{"formula": "fluorine incorporated in place of oxygen in a low-density amorphous InGaZnO4 network (mass density 4.75 g/cm³)", "case": "parent site O, CN = 3: Ga (1.82 Å), In (2.06 Å), In (2.11 Å)", "xc": "DD-PBE0", "remark": "a learned potential made the glass; not checked against measurements; one site in one model", "energy of the oxygen vacancy filling reaction with half a molecule of F2 (defect charge 0 unfilled and +1 filled, Fermi level at the conduction band minimum, negative if favoured) [eV]": -3.53, "energy of the oxygen vacancy filling reaction with half a molecule of F2 (defect charge +2 unfilled and +1 filled, Fermi level at the conduction band minimum, negative if favoured) [eV]": -5.14}
{"formula": "fluorine incorporated in place of oxygen in an amorphous oxide of In, Ga and Zn in the atomic ratio 2:3:1", "case": "at an O position whose bonds measured 1.94 and 2.06 Å to Ga and 2.23 and 2.37 Å to In before the defect was created", "xc": "DD-PBE0", "remark": "a learned potential made the glass; not checked against measurements; one site in one model", "energy of the oxygen vacancy filling reaction with half a molecule of F2 (defect charge 0 unfilled and +1 filled, Fermi level at the conduction band minimum, negative if favoured) [eV]": -4.44, "energy of the oxygen vacancy filling reaction with half a molecule of F2 (defect charge +2 unfilled and +1 filled, Fermi level at the conduction band minimum, negative if favoured) [eV]": -5.21}
{"formula": "nitrogen incorporated in place of oxygen in an amorphous oxide of In, Ga and Zn in the atomic ratio 4:1:1", "case": "O site originally coordinated by Zn (2.02 Å) and three In (2.16, 2.16 and 2.39 Å)", "xc": "HSE06 (relaxed in HSE06)", "remark": "a learned potential made the glass; not checked against measurements, and a related check on crystals missed; one site in one model", "energy of the oxygen vacancy filling reaction with half a molecule of N2 (defect charge 0 unfilled and -1 filled, Fermi level at the conduction band minimum, negative if favoured) [eV]": 0.60, "energy of the oxygen vacancy filling reaction with half a molecule of N2 (defect charge +2 unfilled and -1 filled, Fermi level at the conduction band minimum, negative if favoured) [eV]": 0.94}
{"formula": "F_O defect in a-Ga-Zn-O (Ga/Zn = 1/5)", "case": "on a fourfold-coordinated O site with Zn neighbors at 1.96, 2.00, 2.02 and 2.03 Å in the defect-free host", "xc": "DD-PBE0", "remark": "a learned potential made the glass; not checked against measurements; one site in one model", "energy of the oxygen vacancy filling reaction with half a molecule of F2 (defect charge 0 unfilled and +1 filled, Fermi level at the conduction band minimum, negative if favoured) [eV]": -3.49, "energy of the oxygen vacancy filling reaction with half a molecule of F2 (defect charge +2 unfilled and +1 filled, Fermi level at the conduction band minimum, negative if favoured) [eV]": -5.59}
{"formula": "fluorine incorporated in place of oxygen in an amorphous oxide of In, Ga and Zn in the atomic ratio 2:1:2", "case": "3-fold O site, pre-defect distances 1.82/1.85 Å to Ga and 1.98 Å to Zn", "xc": "HISS", "remark": "a learned potential made the glass; not checked against measurements; one site in one model", "energy of the oxygen vacancy filling reaction with half a molecule of F2 (defect charge 0 unfilled and +1 filled, Fermi level at the conduction band minimum, negative if favoured) [eV]": -4.73, "energy of the oxygen vacancy filling reaction with half a molecule of F2 (defect charge +2 unfilled and +1 filled, Fermi level at the conduction band minimum, negative if favoured) [eV]": -4.58}
{"formula": "nitrogen incorporated in place of oxygen in an amorphous oxide of In, Ga and Zn in the atomic ratio 1:3:2", "case": "at an O site with original Ga–O bond lengths of 1.87, 1.87 and 1.88 Å", "xc": "hybrid DFT (HSE06)", "remark": "a learned potential made the glass; not checked against measurements, and a related check on crystals missed; one site in one model", "energy of the oxygen vacancy filling reaction with half a molecule of N2 (defect charge 0 unfilled and -1 filled, Fermi level at the conduction band minimum, negative if favoured) [eV]": -1.02, "energy of the oxygen vacancy filling reaction with half a molecule of N2 (defect charge +2 unfilled and -1 filled, Fermi level at the conduction band minimum, negative if favoured) [eV]": -2.23}
{"formula": "F on O's site in amorphous In-Ga oxide (In:Ga = 1:2)", "case": "at an O site originally bonded to Ga at 1.85 Å, In at 2.12 Å, In at 2.19 Å, Ga at 2.21 Å", "xc": "HISS", "remark": "a learned potential made the glass; not checked against measurements; one site in one model", "energy of the oxygen vacancy filling reaction with half a molecule of F2 (defect charge 0 unfilled and +1 filled, Fermi level at the conduction band minimum, negative if favoured) [eV]": -4.08, "energy of the oxygen vacancy filling reaction with half a molecule of F2 (defect charge +2 unfilled and +1 filled, Fermi level at the conduction band minimum, negative if favoured) [eV]": -5.68}
{"formula": "fluorine incorporated in place of oxygen in an amorphous oxide of In, Ga and Zn in the atomic ratio 2:1:1", "case": "on a fourfold-coordinated O site with In neighbors at 2.10, 2.17, 2.19 and 2.38 Å in the defect-free host", "xc": "DFT (r2SCAN)", "remark": "a learned potential made the glass; not checked against measurements; one site in one model", "energy of the oxygen vacancy filling reaction with half a molecule of F2 (defect charge 0 unfilled and +1 filled, Fermi level at the conduction band minimum, negative if favoured) [eV]": -4.73, "energy of the oxygen vacancy filling reaction with half a molecule of F2 (defect charge +2 unfilled and +1 filled, Fermi level at the conduction band minimum, negative if favoured) [eV]": -4.80}
{"formula": "fluorine incorporated in place of oxygen in an amorphous oxide of In, Ga and Zn in the atomic ratio 2:1:3", "case": "O site originally coordinated by Ga (1.87 Å) and three Zn (1.97, 2.02 and 2.20 Å)", "xc": "HSE06 (relaxed in HSE06)", "remark": "a learned potential made the glass; not checked against measurements; one site in one model", "energy of the oxygen vacancy filling reaction with half a molecule of F2 (defect charge 0 unfilled and +1 filled, Fermi level at the conduction band minimum, negative if favoured) [eV]": -4.99, "energy of the oxygen vacancy filling reaction with half a molecule of F2 (defect charge +2 unfilled and +1 filled, Fermi level at the conduction band minimum, negative if favoured) [eV]": -4.19}
{"formula": "nitrogen incorporated in place of oxygen in an amorphous oxide of In, Ga and Zn in the atomic ratio 10:1:1", "case": "at an O site with original In–O bond lengths of 2.09, 2.15 and 2.18 Å", "xc": "DFT (r2SCAN)", "remark": "a learned potential made the glass; not checked against measurements, and a related check on crystals missed; one site in one model", "energy of the oxygen vacancy filling reaction with half a molecule of N2 (defect charge 0 unfilled and -1 filled, Fermi level at the conduction band minimum, negative if favoured) [eV]": 0.91, "energy of the oxygen vacancy filling reaction with half a molecule of N2 (defect charge +2 unfilled and -1 filled, Fermi level at the conduction band minimum, negative if favoured) [eV]": 1.53}
{"formula": "N on O's site in amorphous In-Zn oxide (In:Zn = 1:5)", "case": "at an O site originally bonded to Zn at 2.02 Å, Zn at 2.04 Å, Zn at 2.05 Å, In at 2.30 Å", "xc": "HSE06 (relaxed in HSE06)", "remark": "a learned potential made the glass; not checked against measurements, and a related check on crystals missed; one site in one model", "energy of the oxygen vacancy filling reaction with half a molecule of N2 (defect charge 0 unfilled and -1 filled, Fermi level at the conduction band minimum, negative if favoured) [eV]": 0.06, "energy of the oxygen vacancy filling reaction with half a molecule of N2 (defect charge +2 unfilled and -1 filled, Fermi level at the conduction band minimum, negative if favoured) [eV]": 0.22}
{"formula": "N_O defect in a-Ga-Zn-O (Ga/Zn = 1/2)", "case": "3-fold O site, pre-defect distances 1.86/1.87 Å to Ga and 2.00 Å to Zn", "xc": "HISS", "remark": "a learned potential made the glass; not checked against measurements, and a related check on crystals missed; one site in one model", "energy of the oxygen vacancy filling reaction with half a molecule of N2 (defect charge 0 unfilled and -1 filled, Fermi level at the conduction band minimum, negative if favoured) [eV]": -1.03, "energy of the oxygen vacancy filling reaction with half a molecule of N2 (defect charge +2 unfilled and -1 filled, Fermi level at the conduction band minimum, negative if favoured) [eV]": -2.37}
{"formula": "F_O defect in a-In-Zn-O (In/Zn = 2/1)", "case": "averaged over sites", "xc": "DFT (r2SCAN)", "remark": "a learned potential made the glass; not checked against measurements", "energy of the oxygen vacancy filling reaction with half a molecule of F2 (defect charge +2 unfilled and +1 filled, Fermi level at the conduction band minimum, negative if favoured) [eV]": -3.84}
{"formula": "nitrogen incorporated in place of oxygen in an amorphous oxide of In, Ga and Zn in the atomic ratio 5:1:6", "case": "3-fold O site, pre-defect distances 1.90/1.93 Å to Zn and 2.09 Å to In", "xc": "HISS", "remark": "a learned potential made the glass; not checked against measurements, and a related check on crystals missed; one site in one model", "energy of the oxygen vacancy filling reaction with half a molecule of N2 (defect charge 0 unfilled and -1 filled, Fermi level at the conduction band minimum, negative if favoured) [eV]": 0.38, "energy of the oxygen vacancy filling reaction with half a molecule of N2 (defect charge +2 unfilled and -1 filled, Fermi level at the conduction band minimum, negative if favoured) [eV]": 0.10}
{"formula": "nitrogen-on-oxygen substitutional defect in Ga2O3 (amorphous)", "case": "at an O site with original Ga–O bond lengths of 1.81, 1.89 and 1.90 Å", "xc": "DD-PBE0", "remark": "a learned potential made the glass; not checked against measurements, and a related check on crystals missed; one site in one model", "energy of the oxygen vacancy filling reaction with half a molecule of N2 (defect charge 0 unfilled and -1 filled, Fermi level at the conduction band minimum, negative if favoured) [eV]": -0.92, "energy of the oxygen vacancy filling reaction with half a molecule of N2 (defect charge +2 unfilled and -1 filled, Fermi level at the conduction band minimum, negative if favoured) [eV]": -5.06}
{"formula": "F_O defect in a-In-Ga-O (In/Ga = 3/1)", "case": "at an O site with original In–O bond lengths of 2.06, 2.07 and 2.10 Å", "xc": "DD-PBE0", "remark": "a learned potential made the glass; not checked against measurements; one site in one model", "energy of the oxygen vacancy filling reaction with half a molecule of F2 (defect charge 0 unfilled and +1 filled, Fermi level at the conduction band minimum, negative if favoured) [eV]": -4.44, "energy of the oxygen vacancy filling reaction with half a molecule of F2 (defect charge +2 unfilled and +1 filled, Fermi level at the conduction band minimum, negative if favoured) [eV]": -4.41}